First-principles data

crystal, symmetry, case, theory, remark, me* [m_e]
Ba4Ca2SnGeTe8, C2/m, -, hybrid DFT (HSE06), -, 0.40
In5GaSe3S3, "Cm, no. 8", "isolated sheet, 1-layer", r²SCAN+D3(BJ)-ATM, -, 0.24
NaLi3Au4Br8, R-3m, -, DFT (r2SCAN), -, 0.43
InGa5TeSe5, "Cm, no. 8", -, rev-vdW-DF2, -, 0.08
Na2ZrCl6, R-3, -, rVV10, doubtful, 3.32
HfPt2S3Se3, "Cm, no. 8", -, r²SCAN+rVV10, -, 0.47
In3Ga5P4As4, "Cm, no. 8", -, DFT (r2SCAN), -, 0.08
GaAl2P3, "Cc, no. 9", -, DFT (r2SCAN), doubtful, 0.33